Tl2CuNp3O12 (space group #2)
functional: r²SCAN+U
calculated band gap: 0.67 eV

Na3CeBr6 (space group C2)
functional: HSE06
calculated band gap: 4.84 eV

Cs2MgS2 (space group #72)
functional: r²SCAN+rVV10
calculated band gap: 3.34 eV

SrCuMnSe3 (space group #63)
functional: HSE06
calculated band gap: 0.00 eV

C2H6N4O4PRb (space group Fdd2)
functional: HSE06
calculated band gap: 7.03 eV

CeI2F (space group P63/mmc)
functional: HSE06
calculated band gap: 3.57 eV

Sr4Sb6O19 (space group #197)
functional: r²SCAN
calculated band gap: 2.46 eV

K3Ag2CeCl9 (space group #164)
functional: HSE06
calculated band gap: 1.08 eV

NiIrAs (space group #129)
functional: HSE06
calculated band gap: 0.00 eV

PbNb5Se8 (space group #12)
functional: HSE06
calculated band gap: 0.00 eV

NaRuO3 (space group #148)
functional: HSE06
calculated band gap: 2.28 eV

La2Au3Sb (space group #69)
functional: HSE06
calculated band gap: 0.00 eV

Mg2Sb (space group #139)
functional: r²SCAN
calculated band gap: 0.00 eV

SnNbF6 (space group #12)
functional: HSE06
calculated band gap: 2.06 eV

SrLa3Co2Ti2O12 (space group #21)
functional: HSE06
calculated band gap: 0.00 eV

Sb2Te2S (space group #166)
functional: HSE06
calculated band gap: 0.46 eV

Ba7Ir6O19 (space group #12)
functional: HSE06
calculated band gap: 1.09 eV

Fe7Sb10O18Cl8 (space group #2)
functional: HSE06
calculated band gap: 2.39 eV

K8OI3Br3 (space group #166)
functional: HSE06
calculated band gap: 3.22 eV

Na2H2P2O6·6H2O (space group C2/c)
functional: r²SCAN+rVV10
calculated band gap: 5.71 eV

Rb2Cu2ScS4 (space group #12)
functional: r²SCAN
calculated band gap: 0.00 eV

K3LaPr2Te6 (space group C2/m)
functional: HSE06
remark: 4f levels left out
calculated band gap: 1.99 eV

alpha-Sn (space group Fd-3m)
functional: HSE06
calculated band gap: 0.00 eV
experiment: band gap = 0.0 eV (α (gray tin), zero-gap)

Y8SnGe3Te4 (space group #166)
functional: r²SCAN+rVV10
calculated band gap: 0.00 eV